elemental silicon (Si), antimony–sulfur complex (Sb$_{\mathrm{Si}}$–S$_{\mathrm{Si}}$), charge 0, spin 1/2, about C3v symmetry, nucleus: Si with 1 S at 2.31 Å and 3 Si at 2.33 to 2.35 Å, with the most spin, mean of 3 alike
functional: PBEsol on HSE06 geometries
remark: the cell is far too small for this state
Voronoi atomic spin population ρ: 0.069 electrons

ferroelectric orthorhombic hafnium dioxide, silicon–lanthanum complex (Si$_{\mathrm{Hf}}$–La$_{\mathrm{Hf}}$), charge 0, spin 1/2, about C1 symmetry, nucleus: Si with 4 O at 1.66 to 1.70 Å, part of the defect, 3.01 Å from the atom with the most spin
functional: hybrid DFT (HSE06)
remark: a lower, rearranged state exists; the electron may be partly the host's own
Voronoi atomic spin population ρ: -0.003 electrons
s-orbital spin population in the atom's PAW sphere: -0.001 electrons
p-projected spin magnetization within the atom's PAW sphere: -0.003 electrons
integrated d spin density inside the atomic PAW sphere: 0.001 electrons

β-carborundum, boron–boron complex (B$_{\mathrm{C}}$–B$_{\mathrm{C}}$), 3C polytype, charge +1, spin 1/2, about Cs symmetry, nucleus: C with 4 Si at 1.85 to 1.89 Å, 3.01 Å from the atom with the most spin
functional: r2SCAN on HSE06 geometries
remark: probably depends on the cell's size
Voronoi atomic spin population ρ: 0.034 electrons

cubic Y2O3 in Ia-3, interstitial H next to interstitial H, charge -1, spin 1/2, about C3 symmetry, nucleus: Y with 6 O at 2.25 to 2.34 Å, 4.44 Å from the atom with the most spin, mean of 3 alike
functional: DD-PBE0 on HSE06 geometries
remark: this charge is never the stable one
Voronoi atomic spin population ρ: 0.001 electrons

hafnon (hafnium(IV) silicate), vacancy–silicon complex (V$_{\mathrm{Hf}}$–Si$_{\mathrm{Hf}}$), charge 0, spin 1, about C1 symmetry, nucleus: Si with 4 O at 1.59 to 1.67 Å, part of the defect, 3.97 Å from the atom with the most spin
functional: hybrid DFT (HSE06)
Voronoi atomic spin population ρ: 0.000 electrons

ordered Hf$_{0.5}$Zr$_{0.5}$O$_2$ in Pc, monoclinic, tungsten–lanthanum complex (W$_{\mathrm{Hf}}$–La$_{\mathrm{Zr}}$), polar orthorhombic phase, Hf and Zr in alternate (001) planes, charge -2, spin 3/2, about C1 symmetry, nucleus: Zr with 7 O at 2.05 to 2.22 Å, 3.48 Å from the atom with the most spin
functional: r2SCAN on HSE06 geometries
Voronoi atomic spin population ρ: 0.013 electrons